DFT results

InGaZnO4 in a low-density amorphous state at 5.24 g/cm³, In atom (with a share of the trapped electrons; neighbours O at 2.12, 2.27 and 2.35 Å; nearest metal Zn at 3.06 Å; 4.08 Å from the defect) at interstitial H (charge -1; as a hydroxyl; nearest metals Ga at 2.4 Å, Zn at 2.8 Å, In at 2.9 Å, Ga at 3.0 Å and Ga at 3.2 Å) by HSE06 on r²SCAN geometries (remark: such values missed their lab check, which had only other elements; a learned potential made the glass; it may ionize in a larger cell; metals trap two of the electrons, and in HSE06 such forms are almost never as stable as charge +1; includes a lasting rearrangement of the glass) → ¹¹⁵In NQCC (C_Q) -336 MHz, electric field gradient asymmetry parameter 0.60